Simulation summary

When dissolved K in Ni3Si (space group Pm-3m) (rich limits set by the pure elements or spontaneous vacancies, ignoring other compounds) is calculated with RPBE on r2SCAN geometries (remark: the same calculation in r2SCAN missed its lab check; this route is in doubt), the equilibrium activation energy Q for diffusion via Ni vacancies in the Ni-rich limit, measured from its lowest-energy site is 3.52 eV and the Si-rich equilibrium activation enthalpy of diffusion via V_Ni, with its most stable site as the zero of energy is 1.30 eV.

We ran rev-vdW-DF2 on an ordered monolayer of the phosphonic acid C4H11O3P (R-PO(OH)2 → RPO3H* + ½ H2, R = butyl) on β-Mo2N, clean (001) surface (3.69 molecules per nm², 2 per cell) (remark: this kind of calculation missed its lab check; r2SCAN+rVV10's magnetism here may be an artefact; protons moved, so the layer isn't quite the equation's product) and found that its monolayer thickness (top atom of the uncoated surface to top atom of the molecules, excluding H) is 5.9 Å.

We ran r2SCAN on an O atom (bonded to 1 In, 2 Ga and 1 Zn; 3.61 Å from the defect) at two interstitial H from a split H2 (charge 0; as one H on metal and a hydroxyl; the metals nearest to either H are Zn at 1.6 Å, Ga at 2.4 Å, Zn at 2.5 Å, Ga at 2.6 Å and Zn at 2.7 Å) in low-density a-InGaZnO4 model with ρ = 5.53 g·cm⁻³ (remark: such values missed their lab check; a learned potential made the glass) and found that its ¹⁷O quadrupolar coupling constant C_Q is -3.32 MHz and its EFG asymmetry parameter η is 0.83.

When gaseous AlF3(SMe2) (name: (dimethyl sulfide)trifluoroaluminium) is calculated with binary-encounter-Bethe (BEB) theory on G0W0 levels//ωB97X-D3(BJ) (remark: this method missed its lab check), the maximum total electron-impact ionization cross section is 14.7 Å².

When the SiCl4* → SiCl3* + Cl* step on a NiSi(111) slab with Ni/Si termination and 0.6 iPr-dad per nm² already adsorbed (1.54 nm² cell, iPr-dad: 1,4-diisopropyl-1,4-diazabutadiene) is calculated with RPBE//rev-vdW-DF2 (remark: the saddle is mainly another motion than the bond's breaking), the transition-state level on the energy profile, with the gas-phase reactant as zero is 0.95 eV.

When BAs (F-43m) with Mg on 1.56% of the B sites (5.7×10²⁰ cm⁻³) (periodic array of neutral dopants, at the undoped r2SCAN lattice) is calculated with r2SCAN (remark: not checked against measurements), the average linear lattice strain if the cell were allowed to relax is 0.380 %, the linear lattice strain per unit dopant concentration is 6.66 Å3 and the calculated ΔE_g from dopant-induced strain only is 0.012 eV.

When N on O's site next to a vacancy of O in alpha-Al2O3 (space group R-3c) (net spin 1 μB at charge +2 and 0 μB at charge +1, in a metastable form at charge +1) is calculated with DD-r2SCAN (remark: such values missed their lab check), the E_em^vert (e⁻ capture, initial q = +2) is 5.28 eV, the Franck-Condon photoionization energy for electron release from charge +1 is 8.61 eV, the vertical emission energy for radiative hole capture at charge state +1 is 1.54 eV and the vertical excitation energy from the VBM to the defect level, initial charge state +2 is 4.87 eV.

We ran LAK ΔSCF on r2SCAN geometries on a hydroxyl's O at an O vacancy holding two H (charge +2) in amorphous indium gallium zinc oxide with an atomic ratio of In:Ga:Zn = 1:1:4 (remark: a learned potential made the glass; some sites aren't minima in HSE06) and found that its 1σ scatter in ΔE_B(O 1s) over 6 sites is 0.46 eV.

When the intermediate in the aqueous cleavage of the Si-Si bond of SiH(SiH3)2-SiH3 (a cluster model of silicon) by F⁻ (6 further explicit waters, etchant at 1 mol/L, direct path with no adduct; at this point: with the bond broken and a new group on the center) is calculated with ωB97M-V/SMD//B3LYP-D4, the IAO partial charge of the central Si is 0.72 e, the IAO charge on the leaving Si is -0.30 e and the new-bond Si–F Wiberg index is 0.53.

We ran r2SCAN on an O atom (bonded to 1 In and 3 Zn; 3.77 Å from the defect) at interstitial H (charge -1; as a hydroxyl; nearest metals Zn at 2.5 Å, In at 2.8 Å, Zn at 2.9 Å, Zn at 3.1 Å and In at 3.1 Å) in amorphous In-Zn mixed oxide with a molar In-to-Zn ratio of 1:2 (remark: not checked against measurements; a learned potential made the glass; it may ionize in a larger cell; metals trap two of the electrons, and in HSE06 such forms are almost never as stable as charge +1; without the cell's charged background, about 0.2 eV higher per unit of positive charge; with the core hole its sign may differ) and found that its O 1s BE shift (initial state only) vs. mean O BE of the defect-free film is 0.12 eV and its initial-state chemical shift of the O 1s XPS binding energy from the same atom's defect-free value is 0.18 eV.

When a Si atom (bonded to 3 Si at 2.33 to 2.38 Å; 2.3 Å from the defect's centre; 2.6 Å into the Si from the interface) at interstitial H (charge -1; 1.0 Å into the Si from the interface) in a stack of Si(001)–Si3N4 interface is calculated with r2SCAN ΔSCF on HSE06 geometries (remark: atoms' shifts narrowly missed their lab check; one small model of the interface; the frozen core made Si's shifts 12% too large in test molecules), the Si 2p binding energy shift with respect to the same atom without the defect is -0.88 eV.

We ran PBEsol ΔSCF on r2SCAN+rVV10 geometries on an O atom (in a molecule with no bond to the surface; bonded to C; accepting an H bond from N) of intact adsorbed tBuCOOH on (0001) face of beta-Si3N4 bearing 6.0 NH2 and 6.0 NH species per square nanometre (coverage 0.67 per nm²) (remark: not checked against measurements) and found that its core-level O 1s binding-energy shift (relative to O bonded to C in gaseous tBuCOOH) is -2.22 eV.

We ran r2SCAN+rVV10 on ZrO2:Tb (Pca2₁, 18.8% cation-site substitution, 4.69% of O sites vacant for charge balance) (stress-free, one quasi-random Zr26Tb6O61 cell, single domain, axis 1 the long one and 3 along the polarization as counted from fluorite) (remark: not checked against measurements; the polar phase is strongly distorted; a more distorted form of the stress-free polar phase is lower) and found that its elastic tensor component C11 is 308 GPa, its elastic tensor component C22 is 374 GPa, its elastic tensor component C33 is 368 GPa, its elastic tensor component C23 is 132 GPa, its elastic tensor component C13 is 101 GPa and its elastic tensor component C12 is 130 GPa.

We ran PBEsol on Cu randomly substituted for W in W (space group No. 229) (12.0 per 100 lattice sites) and found that its density of states at the Fermi level is 0.53 states/(eV atom).

When the aqueous reaction with reactants HF and Si(OH)3(SiF3) and products SiHF3 and SiF(OH)3 (undissociated molecules at 1 mol/L in pure water, no explicit solvent) is calculated with PBE0-D3(BJ)/SMD//B3LYP-D4 (remark: checked against only a few measurements; the continuum hydrates HF too weakly), the G(products) − G(reactants) at 25 °C is -153.5 kJ mol⁻¹.

We ran optB88-vdW//rev-vdW-DF2 on the reaction SiCl4* → SiCl3* + Cl* on Si-terminated IrSi(011) (axes b < a < c) precovered with 7.6 Si per nm² (1.57 nm² cell) (remark: the same calculation in rev-vdW-DF2 missed its lab check on clean surfaces' barriers; the saddle is mainly another motion than the bond's breaking; it binds differently on the clean surface) and found that its ΔΔE_TS (covered − clean, each vs. gas phase) is -0.42 eV.